Computed values

methylated amorphous SiO2 (a model of SiOCH), with 2.8 Si-CH3 and 1.4 OH per nm², tricarbonyl(trimethylenemethane)ruthenium adsorbed on a full inhibitor layer of HCOOH (bound by HCOOH + OH* → CHO2* + H2O; 1.4 per nm²), 1.45 nm² cell | ωB97M-V//r2SCAN+rVV10 (remark: not checked against measurements; one patch of a glass that a learned potential made; the slab may have a lower form) | adsorption energy for molecular (undissociated) adsorption, negative if favorable: -0.56 eV
gaseous Pt(C2H4)(CO)2, name: dicarbonyl(ethylene)platinum | r2SCAN-D4//ωB97X-D3(BJ) (remark: not checked against measurements) | ionization energy without geometry relaxation: 9.24 eV | adiabatic ionization potential: 8.52 eV | electron affinity at the fixed neutral geometry: 0.41 eV | EA_ad: 0.63 eV | anion vertical electron detachment energy (VEDE): 0.60 eV
CH2OH* → CH2* + OH* on the Mo/N-terminated β-Mo2N(001) surface | harmonic transition-state theory on r2SCAN+rVV10//rev-vdW-DF2 (remark: the same calculation in rev-vdW-DF2 missed its lab check on barriers; the program warned about an electronic state) | lg(k_fwd/s⁻¹) at 200 °C: 8.0 | lg(k_fwd/s⁻¹) at 300 °C: 8.9 | lg(k_fwd/s⁻¹) at 400 °C: 9.5
amorphous mixed oxide of indium, gallium and zinc in the atomic proportions 2:1:2, O atom (of a hydroxyl; neighbours Zn at 2.03 Å (which has 5 O), Zn at 2.10 Å (4 O), In at 2.23 Å (5 O); H at 0.976 Å; 0.98 Å from the defect) at interstitial H (charge +1; as a hydroxyl; nearest metals Zn at 2.5 Å, Zn at 2.6 Å, In at 2.8 Å, Zn at 2.9 Å and Zn at 3.0 Å), spectral broadening 1 eV, measured ZnO peak used as the energy calibration standard | LAK with a full core hole on r2SCAN geometries (remark: not checked against measurements; a learned potential made the glass) | σ_peak (O K-edge absorption, 1st of 4 peaks): 1.30 Mb | O K-edge XAS intensity at the top of peak 2 of 4 (as a cross section): 1.32 Mb | absolute height of the 3rd of 4 oxygen K-edge absorption peaks: 1.06 Mb | O K-edge XAS peak cross-section (peak 4 of 4): 0.36 Mb
SiO2/GaN system (polar GaN orientations), Ga atom (bonded to 3 N at 1.89 to 2.00 Å and 1 O at 2.01 Å; 2.2 Å from the defect's centre; 0.4 Å into the GaN from the interface at the N face (000-1) of GaN) at interstitial H (charge +1; 2.5 Å into the GaN from the interface at the N face (000-1) of GaN) in a stack | HSE06 ΔSCF (remark: atoms' shifts narrowly missed their lab check; one small model of the interface) | Ga 2p binding energy shift with respect to the same atom without the defect: 1.09 eV
lone chromium atom on a free-standing one-layer 1H-WSe2 membrane with one missing Se atom in the top face | rev-vdW-DF2 on r2SCAN+rVV10 geometries (remark: the same calculation in r2SCAN+rVV10 missed its lab check) | binding strength at the deepest site, measured from the isolated atom (positive if bound): 2.72 eV | transition-state energy for penetration relative to the free atom: -0.17 eV | ΔE at the most stable site, relative to an adatom on the defect-free sheet: -1.84 eV | saddle-point energy for permeation through the sheet, relative to an adatom on the pristine sheet: 0.71 eV
OH-terminated amorphous Al2O3 (7.2 OH nm⁻²), S atom (bonded to O of the surface; accepting 2 H bonds from O) of adsorbed atomic S, θ = 0.90 nm⁻² | r2SCAN ΔSCF on r2SCAN+rVV10 geometries (remark: its lab check passed, but had no case like this; one small patch, and a learned potential made the glass; the surface is metastable, as it has a lower form; at best metastable, as a reacted form is lower; less sure, as electrons probably drifted into a level that the hole pulls down) | S 2p3/2 core-level binding energy (CLBE, from the surface's pre-adsorption vacuum level, aligned to one measured peak): 167.48 eV
transfer of the cyclic ligand from Ru(cyclo[CH2CHCHCHCHCH])* to the Al-terminated RuAl(100) surface, leaving a bare Ru adatom | harmonic transition-state theory on rev-vdW-DF2 (remark: this method missed its lab check on barriers; DFT didn't follow the whole path) | lg(k_fwd/s⁻¹) at 200 °C: -12.1 | lg(k_fwd/s⁻¹) at 300 °C: -8.0 | lg(k_fwd/s⁻¹) at 400 °C: -5.1 | log10 of the reverse rate constant in s⁻¹ at 300 °C, per site at unit coverages: -0.4